Computed values

compound & space group & system & theory & remark & result \\
\hline
MnNi2Zn & Fm-3m & (110) surface, 6.0 Å film & DFT (r2SCAN) & - & density of states within about 0.2 eV of the Fermi level 0.493 states/eV per atom; largest spin moment on one atom 4.032 μB \\
CrRh2 & - & thin (10-10)-oriented layer, approximately 12 Å thick, with Pt on the outermost Rh sites & DFT (PBEsol) & - & density of states within about 0.2 eV of the Fermi level 1.255 states/eV per atom; spin polarisation near the Fermi level 8.32 %; largest spin moment on one atom 2.279 μB \\
Co8Ga & I4/mmm, tetragonal & (001) surface plane, 3.5 Å thin film & HISS & doubtful: the cells may be in different spin or electronic states, so their differences needn't come from the stated change & density of states within about 0.2 eV of the Fermi level 0.102 states/eV per atom; spin polarisation near the Fermi level 99.97 %; largest spin moment on one atom 2.223 μB \\
Fe2CoPtNi2 & P4mm, tetragonal & (110) surface plane, 5.5 Å thin film & hybrid DFT (HSE06) & - & density of states within about 0.2 eV of the Fermi level 0.303 states/eV per atom; largest spin moment on one atom 3.319 μB \\